Calculated properties

TiC(111)/4H-SiC(000-1) interface with interstitial chlorine, areal density 3.05 × 10¹⁴ cm⁻² by hybrid DFT (HSE06) (remark: a lone dopant may differ; an idealized interface; the same calculation in r2SCAN failed its lab check on Si and Ge) => segregation energy (from the interior of 4H-SiC) -3.87 eV, segregation energy (from the interior of TiC) 0.03 eV, partition energy (inside TiC less inside 4H-SiC) -3.90 eV, shift of the electron barrier (doped less clean) 0.34 eV
bismuth substituted for phosphorus at the interface of In0.5Al0.5P grown on In0.5Ga0.5P(001), areal density 1.55 × 10¹⁴ cm⁻² by hybrid DFT (HSE06) => segregation energy (from the interior of In0.5Ga0.5P) 0.00 eV, segregation energy (from the interior of In0.5Al0.5P) -0.19 eV, partition energy (inside In0.5Al0.5P less inside In0.5Ga0.5P) 0.20 eV, shift of the band offsets (In0.5Al0.5P less In0.5Ga0.5P) 0.00 eV
Sn-doped NiSi(010)/Si(001) interface (Sn on Si site), areal density 1.69 × 10¹⁴ cm⁻² by DFT (r2SCAN) (remark: an idealized interface; this method failed its lab check) => segregation energy (from the interior of Si) -0.43 eV, segregation energy (from the interior of NiSi) -0.86 eV, partition energy (inside NiSi less inside Si) 0.43 eV, shift of the electron barrier (doped less clean) -0.05 eV
Sb_Si substitutional impurity at the CoSi2(110)∥Si(110) interface, areal density 0.8 × 10¹⁴ cm⁻² by DFT (r2SCAN) (remark: the contact is strongly strained; an idealized interface; this method failed its lab check) => segregation energy (from the interior of Si) -0.59 eV, segregation energy (from the interior of CoSi2) -0.94 eV
Ge substituting for Ga at the TiN(111)/GaN(10-10) interface, areal density 0.76 × 10¹⁴ cm⁻² by DFT (r2SCAN) (remark: a nearly equal site gives another shift; the reference site may not be converged; an idealized interface; this method failed its lab check on Si and Ge) => segregation energy (from the interior of GaN) -1.28 eV
S in place of As at the interface of Ag(110) on GaAs(110), 2.2×10¹⁴ per cm² by hybrid DFT (HSE06) (remark: the reference site may not be converged; a lone dopant may differ; an idealized interface; the same calculation in r2SCAN failed its lab check on Si and Ge) => segregation energy (from the interior of GaAs) -1.23 eV
As in place of Si at the interface of Pt2Si(001) on Si(001), 0.84×10¹⁴ per cm² by DFT (r2SCAN) (remark: the contact is strongly strained; an idealized interface; this method failed its lab check) => segregation energy (from the interior of Si) -0.28 eV, segregation energy (from the interior of Pt2Si) -1.64 eV
H interstitial at the interface between Ge and the Si(110) substrate, areal density 1.59 × 10¹⁴ cm⁻² by DFT (r2SCAN) => segregation energy (from the interior of Si) 0.05 eV, segregation energy (from the interior of Ge) -0.03 eV, partition energy (inside Ge less inside Si) 0.08 eV
W substituting for Ti at the Ti5Si3(0001)/Si(111) interface, areal density 0.49 × 10¹⁴ cm⁻² by DFT (r2SCAN) (remark: the contact is strongly strained; an idealized interface; this method failed its lab check) => segregation energy (from the interior of Ti5Si3) 0.12 eV
oxygen substituted for arsenic at the interface of Al0.5Ga0.5As grown on GaAs(001), areal density 1.56 × 10¹⁴ cm⁻² by DFT (r2SCAN) => segregation energy (from the interior of GaAs) -1.10 eV, segregation energy (from the interior of Al0.5Ga0.5As) -0.01 eV, partition energy (inside Al0.5Ga0.5As less inside GaAs) -1.09 eV
arsenic replacing silicon at the interface between type-B NiSi2(111) and Si(111), areal density 0.49 × 10¹⁴ cm⁻² by DFT (r2SCAN) (remark: an idealized interface; this method failed its lab check) => segregation energy (from the interior of Si) -0.45 eV, segregation energy (from the interior of NiSi2) -1.10 eV, shift of the electron barrier (doped less clean) -0.14 eV
substitutional N on the C site at the 4H-SiC(0001)/SiO2 interface, areal density 1.74 × 10¹⁴ cm⁻² by DFT (r2SCAN) (remark: a nearly equal site gives another shift; a lone dopant may differ; an idealized interface; this method failed its lab check) => segregation energy (from the interior of 4H-SiC) -0.08 eV
F interstitial at the interface between Ge and the Si(110) substrate, areal density 1.59 × 10¹⁴ cm⁻² by DFT (r2SCAN) => segregation energy (from the interior of Si) 0.03 eV, segregation energy (from the interior of Ge) 0.05 eV, partition energy (inside Ge less inside Si) -0.02 eV
Pb replacing Ge or Si at the interface between Si0.75Ge0.25 and the Si(001) substrate, areal density 1.69 × 10¹⁴ cm⁻² by hybrid DFT (HSE06) (remark: the alloy is an ordered stand-in) => segregation energy (from the interior of Si) -0.03 eV, segregation energy (from the interior of Si0.75Ge0.25) -0.01 eV, partition energy (inside Si0.75Ge0.25 less inside Si) -0.02 eV, shift of the band offsets (Si0.75Ge0.25 less Si) 0.00 eV
Si substituting for Ge at the interface between GaAs and the Ge(001) substrate, areal density 1.55 × 10¹⁴ cm⁻² by hybrid DFT (HSE06) => segregation energy (from the interior of Ge) -0.07 eV, shift of the band offsets (GaAs less Ge) -0.03 eV
magnesium substituted for germanium or silicon at the interface of Ge grown on Si(111), areal density 1.95 × 10¹⁴ cm⁻² by DFT (r2SCAN) => segregation energy (from the interior of Si) -0.96 eV, segregation energy (from the interior of Ge) 0.06 eV, partition energy (inside Ge less inside Si) -1.03 eV
C-doped TiSi(010)/Si(110) interface (C on Si site), areal density 1.59 × 10¹⁴ cm⁻² by hybrid DFT (HSE06) (remark: another sort of site lies lower; the contact is strongly strained; an idealized interface; the same calculation in r2SCAN failed its lab check) => segregation energy (from the interior of Si) -0.83 eV, segregation energy (from the interior of TiSi) -1.24 eV, partition energy (inside TiSi less inside Si) 0.41 eV
As in place of Si at the interface of Ti5Si3(0001) on Si(111), 1.95×10¹⁴ per cm² by hybrid DFT (HSE06) (remark: another sort of site lies lower; the contact is strongly strained; the reference site may not be converged; an idealized interface; the same calculation in r2SCAN failed its lab check) => segregation energy (from the interior of Si) -1.28 eV, segregation energy (from the interior of Ti5Si3) -0.18 eV, partition energy (inside Ti5Si3 less inside Si) -1.10 eV
NiSi2(110)/Si(110) interface with Pt substituted for Ni, areal density 0.8 × 10¹⁴ cm⁻² by DFT (r2SCAN) (remark: another sort of site lies lower; an idealized interface; this method failed its lab check) => segregation energy (from the interior of NiSi2) -0.32 eV, shift of the electron barrier (doped less clean) 0.00 eV
oxygen substituted for arsenic at the interface of AlAs grown on GaAs(001), areal density 1.56 × 10¹⁴ cm⁻² by hybrid DFT (HSE06) (remark: a nearly equal site gives another shift) => segregation energy (from the interior of GaAs) -1.02 eV, segregation energy (from the interior of AlAs) -0.03 eV, partition energy (inside AlAs less inside GaAs) -1.00 eV, shift of the band offsets (AlAs less GaAs) 0.03 eV
substitutional S on the Ge/Si site at the Ti5Si3(0001)/Si0.5Ge0.5(111) interface, areal density 1.88 × 10¹⁴ cm⁻² by DFT (r2SCAN) (remark: another sort of site lies lower; the contact is strongly strained; a lone dopant may differ; an idealized interface; this method failed its lab check) => segregation energy (from the interior of Si0.5Ge0.5) -3.49 eV, segregation energy (from the interior of Ti5Si3) -1.55 eV, partition energy (inside Ti5Si3 less inside Si0.5Ge0.5) -1.93 eV
Ti substituting for Ni at the NiSi(100)/Si(111) interface, areal density 1.3 × 10¹⁴ cm⁻² by hybrid DFT (HSE06) (remark: another sort of site lies lower; the contact is strongly strained; an idealized interface; the same calculation in r2SCAN failed its lab check) => segregation energy (from the interior of NiSi) -0.61 eV
interstitial F at the SiO2/Si(001) interface, rough model, areal density 0.84 × 10¹⁴ cm⁻² by DFT (r2SCAN) (remark: another sort of site lies lower; an idealized interface; this method failed its lab check) => segregation energy (from the interior of Si) -1.52 eV, potential step from the dopant (rise of SiO2's bands against Si's) -0.13 eV
Al(001)/GaAs(001) interface with As termination and Sb on the As site, areal density 1.56 × 10¹⁴ cm⁻² by DFT (r2SCAN) (remark: an idealized interface; this method failed its lab check on Si and Ge) => segregation energy (from the interior of GaAs) -0.06 eV, shift of the electron barrier (doped less clean) 0.00 eV